First-principles data

DFT (r2SCAN) run on monoclinic Ti₃La₂O₉ (space group C2/m, no. 12) finished: O 2p electron count per atom (filled states) = 4.9, DOS-weighted average of E − E_VBM over occupied O 2p states = -2.25 eV
DFT (r2SCAN) run on tetragonal FeZr₅Sb₂ (space group I4/mcm, no. 140) finished: Zr 4d electron count per atom (filled states) = 3.2, normalized first moment of the occupied Zr 4d projected density of states about E_F = -1.67 eV, Fe 3d electron count per atom (filled states) = 6.6, normalized first moment of the occupied Fe 3d projected density of states about E_F = -2.72 eV, Sb 5s electron count per atom (filled states) = 1.5, normalized first moment of the occupied Sb 5s projected density of states about E_F = -10.22 eV